DFT results

Ti2HfCN2 (space group I4/mmm), (110) surface, 4.4 Å film by PBEsol → surface energy 1.6 J/m²
(112̄0) PbSiGe₂ surface (space group No. 156), 6.3 Å thick film by PBEsol → surface energy 0.7 J/m²
Cu2GaAlO4 (space group P-3m1), (11-20) surface, 5.8 Å film by PBE → ionization potential 4.7 eV
SnHfO₃ (space group No. 148), 2D slab, 1 layer thick by BLYP → ionization potential 5.3 eV
Ag₂InGaTe₄ (space group No. 82) by LDA → shear modulus (Hill average) 17.61 GPa, Young's modulus (Hill average) 47.46 GPa, energy of mixing from AgInTe2 and AgGaTe2 in the I-42d structure 1.780 meV/atom, Poisson's ratio (Hill average) 0.348, longitudinal speed of sound in a polycrystal 3.488 km/s, transverse speed of sound in a polycrystal 1.684 km/s
Hf₃S₄Se₂ (space group No. 8), 2D slab, 2 ML by vdW-DF-cx → calculated band gap 0.7 eV
TaSbO₅ (space group No. 6), neutral H in an interstitial position (Hᵢ), supercell size: 28 atoms by LDA → largest shift of a host atom 0.133 Å
(100) Ga₂AlAs₃ surface (space group No. 44), 4.0 Å thick film by HSE06@PBE → calculated smallest direct gap 2.524 eV
ordered In₀.₇₅Ga₀.₂₅Te, 2D slab by SevenNet-0 (machine-learned potential) → mean in-plane Young's modulus of the sheet 29.96 N/m, energy of mixing from InTe and GaTe as such sheets 11.69 meV/atom
Al₂Cu (space group No. 71), Al-site B (B_{Al}), 1/18 substitution by PBEsol → density of states within about 0.4 eV of the Fermi level 0.319 states/eV per atom
BAlSbAs (space group No. 1), neutral As antisite on the Sb site (As_{Sb}) (next to 2 Al and 2 B), 48-atom cell, chemical potentials of the pure elements by PET-OMAD-S (machine-learned potential) → formation energy -0.5 eV
La₃LuO₆ (space group No. 8), neutral Lu self-interstitial (Luᵢ), 30-atom cell, chemical potentials of the pure elements by r2SCAN (remark: doubtful: it includes the strain energy of another functional's geometry) → formation energy 5.4 eV